Simulation summary

Formula & Case & Method & Remark & Result \\
\hline
Ge(001)-(2×1), bare except at the reaction site & reaction SiH2Cl* → SiH2* + Cl* (decomposition of an adsorbed fragment; the group's Cl moves to a surface Ge atom that is bonded to its site, and its Si atom bonds to a surface Ge atom that is bonded to its site) at neighbouring atoms of two dimers in one row (Ge-SiH2Cl and Ge-Cl), surface supercell of 2.56 nm² & rev-vdW-DF2//r2SCAN+rVV10 & r2SCAN+rVV10 missed its lab check on barriers; the reference surface relaxed to a lower form & activation barrier 0.68 eV \\
(111)-oriented silicon in which every top surface atom carries one Br atom & etch step (*Si)3SiBr + H2O(g) → (*Si)3Si(OH) + HBr(g) (H2O replacing Br), in-plane cell area of 1.15 nm² & HSE06-D3(BJ)//r2SCAN+rVV10 with a ωB97M-V cluster correction & r2SCAN+rVV10 missed its lab check on barriers; a higher saddle may lie on the way & activation barrier (from the adsorbed state) 1.70 eV; transition-state energy (relative to the separated reactants) 1.56 eV; reverse barrier (from the adsorbed products) 1.69 eV \\